Task: estimate the r²SCAN+rVV10 result for hydroxylated monoclinic HfO2(-111), with 2.3 terminal OH and 2.3 bridging OH per nm², after adsorbing 1.5 HCl per nm² (1.31 nm² cell).
Answer: mean atoms-in-molecules (AIM) charge by Bader partitioning for added H with O coordination number 1 0.64 e and mean length of the H-O bonds formed by added H with O coordination number 1 0.997 Å